{"compound": "scheelite zirconium germanate", "method": "r²SCAN (on a learned potential's structures, which DFT didn't relax again where its forces were small, with any size correction from that potential's own relaxations)", "interstitial Cu migration barrier along the lowest-energy path [eV]": 0.68}
{"compound": "scheelite-type lutetium arsenate", "system": "ion: Cu, by: interstitial, directions: 1", "method": "r²SCAN (on a learned potential's structures, which DFT didn't relax again where its forces were small, with any size correction from that potential's own relaxations)", "interstitial Cu migration barrier along the lowest-energy path [eV]": 1.519}
{"compound": "clinopyroxene MgGeO3", "space_group": "C2/c", "method": "r²SCAN (on a learned potential's structures, which DFT didn't relax again where its forces were small, with any size correction from that potential's own relaxations)", "interstitial Cu migration barrier along the lowest-energy path [eV]": 1.335}
{"compound": "scheelite-type BaWO4", "space_group": "I41/a", "method": "r²SCAN (on a learned potential's structures, which DFT didn't relax again where its forces were small, with any size correction from that potential's own relaxations)", "interstitial Cu migration barrier along the lowest-energy path [eV]": 0.506}
{"compound": "calcite-type indium orthoborate", "space_group": "R-3c, No. 167", "method": "r²SCAN (on a learned potential's structures, which DFT didn't relax again where its forces were small, with any size correction from that potential's own relaxations)", "interstitial Cu migration barrier along the lowest-energy path [eV]": 0.254}
{"compound": "gadolinium stannate", "space_group": "Fd-3m, No. 227", "system": "ion: Cu, by: interstitial, directions: 1", "method": "r²SCAN (on a learned potential's structures, which DFT didn't relax again where its forces were small, with any size correction from that potential's own relaxations)", "interstitial Cu migration barrier along the lowest-energy path [eV]": 1.507}
{"compound": "2H-BaNiO3", "space_group": "P63/mmc", "method": "r²SCAN (on a learned potential's structures, which DFT didn't relax again where its forces were small, with any size correction from that potential's own relaxations)", "remark": "here with no correction for the supercell's size", "interstitial Cu migration barrier along the lowest-energy path [eV]": 0.918}
{"compound": "Fe2Mo3O8", "space_group": "P63mc", "method": "r²SCAN+U (on a learned potential's structures, which DFT didn't relax again where its forces were small, with any size correction from that potential's own relaxations)", "interstitial Cu migration barrier along the lowest-energy path [eV]": 0.547}